Computed values

Q: What does PBEsol ΔSCF on r2SCAN+rVV10 geometries give for an N atom (in C9H17HfN2; bonded to 2 C and Hf, and to Hf of the surface; one of 2 alike) of the adsorbed product of the step HfCp(NMe2)3 → Hf(C5H5)(NMe2)2* + NMe2* on bare monoclinic-phase HfO2 (-111) substrate (adsorbed at an areal density of 0.76/nm²) (remark: not checked against measurements; the product may have lower forms)?
A: The binding-energy shift of the N 1s photoelectron line from that of N with 2 C and one Hf as bonded neighbours in the gaseous HfCp(NMe2)3 precursor is 0.31 eV.

Q: What does r2SCAN+rVV10 give for a W atom (in F5W; bonded to 5 F, and to Ni of the surface) of reacted WF6 (split into F5W (on Al and Ni) and F (on Al)) on bare NiAl(110) (coverage 1.08 per nm²) (remark: other products may be lower)?
A: The minimum bond distance r_min(W–F) is 1.84 Å, the length of the longest tungsten–fluorine bond is 2.12 Å, the adsorbate–surface W–Ni bond length is 2.28 Å and the height along the surface normal, measured from the adsorbate-free slab's topmost heavy atom is 2.1 Å.

Task: estimate the ωB97M-V/SMD//B3LYP-D4 result for the aqueous cleavage of the Si-N bond of Si(NHSiH3)2F-NHSiH3 (a cluster model of silicon nitride) by NH2OH (by its O) (3 further explicit waters, etchant at 1 mol/L, associative path) (remark: this method missed its lab check).
Answer: reactant complex (RC) electronic energy relative to infinitely separated reactants -31.3 kJ mol⁻¹, ΔE‡_el (separated reactants → TS1, Si-O bond formation) -16.8 kJ mol⁻¹, electronic energy ΔE of the first intermediate (an adduct) with the separated reactants as zero -50.2 kJ mol⁻¹, relative electronic energy of TS2 (H transfer, separated reactants as zero) 4.2 kJ mol⁻¹, electronic energy of the addition intermediate Int2 relative to the separated-reactant asymptote -42.5 kJ mol⁻¹ and IM3 adduct electronic energy (vs. free reactants) -47.7 kJ mol⁻¹

Task: estimate the ωB97X-D3(BJ) result for the transition state of the gas-phase ligand exchange Ir(acac)(CO)2 + SiCl4 → IrCl(CO)2 + SiCl3OC(CH3)(CHC(CH3)(O)) (singlet path, step 1 of 2; acac: acetylacetonate).
Answer: interatomic distance R(Ir-O) for the bond cleaved during the reaction 2.09 Å, iridium-oxygen bond order from Mayer analysis for the bond that the reaction breaks 0.45, interatomic distance R(Si-Cl) for the bond cleaved during the reaction 2.15 Å, silicon-chlorine bond order from Mayer analysis for the bond that the reaction breaks 0.91, r_Ir–Cl (bond formed during the reaction) 2.56 Å and Mayer bond order (MBO) of the Ir–Cl bond created during the reaction 0.33

Q: What does r2SCAN+rVV10 give for WF6 adsorbed on amorphous SiO2 film surface with an areal OH density of 4.1/nm² (surface cell area 1.45 nm²) (remark: one patch of a glass that a learned potential made; the slab has a lower form)?
A: The μ_cell(after adsorption) − μ_cell(before adsorption), positive for the positive end outward is 0.03 e Å, the ZPE correction to E_ads is 0.02 eV and the harmonic ΔS of adsorption at 250 °C and 1 bar is -148 J/(mol K).

Task: estimate the ωB97M-V//ωB97X-D3(BJ) result for dissociative ionization of gaseous CoCl2(NH3) into CoCl(NH3) + Cl⁺ + 2 e⁻ by electron impact (remark: not checked against measurements).
Answer: 0 K thermochemical limit for the reaction 16.60 eV

Q: What does a collision-limit estimate on CCSD(T)//PBE0-D3(BJ) give for the gas-phase reaction Al(SiMe3)3 → Al(SiMe3)2 + SiMe3 (remark: not checked against measurements)?
A: The common logarithm of an upper bound on the high-pressure-limit rate constant in s⁻¹ at 200 °C is -11.7, the common logarithm of an upper bound on the high-pressure-limit rate constant in s⁻¹ at 300 °C is -6.3 and the common logarithm of an upper bound on the high-pressure-limit rate constant in s⁻¹ at 400 °C is -2.5.

Task: estimate the HSE06 + Boltzmann transport with a constant mean free path result for P1 Pt5 Zn1 (space group P4/mmm, #123) (r²SCAN geometry) (remark: not checked against measurements).
Answer: three-axis average of the transverse orbital MR at a field-mean free path product of 100 T nm 1.4 %, three-axis average of the transverse orbital MR at a field-mean free path product of 1000 T nm 29 %, orbital LMR at B × MFP = 100 T nm (mean of three axes) 0.42 % and orbital LMR at B × MFP = 1000 T nm (mean of three axes) 13 %

Task: estimate the RPBE result for P at the coincidence-lattice interface between Ir(111) and Si-terminated 3C-SiC(111) (0.77 nm² of interface per solute atom, surface cell ratio 4:3, relative rotation 30°, residual SiC strain 1.9% / 1.9%) (remark: the same calculation in r2SCAN missed its lab check; an idealized interface, with no sites tried inside the SiC; the conductor would break within itself first; includes a transfer of charge that parted faces wouldn't have).
Answer: Rice-Wang embrittlement energy per solute atom, signed negative for embrittlers and positive for cohesion enhancers, solute ending up on the SiC fracture surface -2.02 eV

Q: What does rev-vdW-DF2 give for Ru(0001): cyclo[C(CHCH3)CHCHCHCHCH]* → cyclo[C(CHCH2)CHCHCHCHCH]* + H* (remark: not checked against measurements)?
A: The energy of reaction with all species adsorbed separately is -0.36 eV.

Task: estimate the rev-vdW-DF2 result for K single atom on a free-standing 1H-TaS2 monolayer with a single O-for-S substitution in the top S layer (adsorbed from below) (remark: the same calculation in r2SCAN+rVV10 missed its lab check).
Answer: z coordinate relative to the sheet's mid-plane -3.95 Å

Q: What does harmonic transition-state theory on optB88-vdW//rev-vdW-DF2 give for the reaction iPr-amd* → CH3CH(CH3)NC(CH3)NC(CH3)CH3* + H* on Cu(111) (iPr-amd: N,N'-diisopropylacetamidinate) (remark: the same calculation in rev-vdW-DF2 missed its lab check on barriers)?
A: The log10 of the forward rate coefficient in s⁻¹ at 200 °C is 2.8, the log10 of the forward rate coefficient in s⁻¹ at 300 °C is 4.6, the log10 of the forward rate coefficient in s⁻¹ at 400 °C is 5.9 and the log10 of the backward rate constant in site⁻¹ s⁻¹ at 300 °C and unit coverages is 10.2.

Task: estimate the TASK on r2SCAN geometries result for P-doped SiGe (F-43m, 2.2×10²⁰ cm⁻³, 0.926% of Si sites substituted) (long-range-ordered alloy, regularly spaced neutral dopants, constrained to the pristine r2SCAN cell, no SO coupling) (remark: the same calculation in HSE06 missed its lab check).
Answer: theoretical change in the gap between the host-like VBM and CBM on doping -0.013 eV

Task: estimate the B2GP-PLYP-D3(BJ)//ωB97X-D3(BJ) result for the gas-phase dissociation GeMe3(OSiH3) → GeMe2(OSiH3) + CH3 (remark: not checked against measurements).
Answer: bond dissociation energy at 0 K 3.40 eV

Q: What does r²SCAN give for an O atom (bonded to 1 In and 2 Ga; 3.36 Å from the defect) at an O vacancy (charge +2; the missing O was bonded to 2 In and 1 Ga; nearest metals Ga at 1.7 Å, In at 2.5 Å, In at 2.7 Å, Zn at 3.1 Å and In at 3.4 Å) in amorphous InGaZnO4 of low density (4.75 g/cm³) (remark: not checked against measurements; a learned potential made the glass; without the cell's charged background, about 0.2 eV higher per unit of positive charge; with the core hole its sign may differ)?
A: The initial-state contribution to the O 1s binding energy shift from the average over O atoms in the defect-free film is 0.27 eV and the defect-induced initial-state shift in the O 1s binding energy of the same atom is 0.20 eV.

Task: estimate the r²SCAN result for Hf-substituted β-Ga2O3 (C2/m, Hf on Ga sites, Hf/(Hf+Ga) = 8.33 at.%, 3.2×10²¹ cm⁻³) (ordered neutral dopants, site CN = 6 (O neighbors), undoped-host lattice (r2SCAN), w/o SOC) (remark: the same calculation in HSE06 missed its lab check).
Answer: Drude optical mass parallel to a for the undoped host bands rigidly filled with the same number of conduction electrons 0.625 m₀, m_opt,b of the pristine host under rigid-band electron doping to the same carrier concentration 0.583 m₀ and conductivity effective mass normal to a and b for the undoped host with rigid bands filled to the same electron concentration 0.574 m₀